AlBN$_2$ in P-4m2, #115 was studied in BLYP, where its calculated band gap equals 3.4 eV.

MgZn$_4$O$_5$ in I4/m, #87 was studied in HSE06, where its effective mass of electrons equals 0.25 m0.